Q: What does DFT-PBE give for a neutral single vacancy in body-centered tetragonal In (27-atom cell, chemical potentials of the pure elements)?
A: The formation energy is 0.40 eV.
In the lab, In (I4/mmm) shows a vacancy formation energy of 0.45 eV.